Calculated properties

## fluorinated bixbyite In2O3(111), with 10.1 F per nm², etch step *InF3 + *O + HF(g) + H2O(g) → *InF3-F + *O-H + H2O(g) (HF splitting its H-F bond over InF3 and O, with H2O as the proton's relay), at a site with one In that starts bonded to O at 2.09, O at 2.17, O at 2.29, F at 2.11, F at 2.16 and F at 2.24 Å, 1.78 nm² cell
r2SCAN+rVV10 results
remark: a surface atom is also pulled from its site; the surface has many forms, and lower ones may exist
new In-F bond length in the product: 1.98 angstrom
new O-H bond length in the product: 1.00 angstrom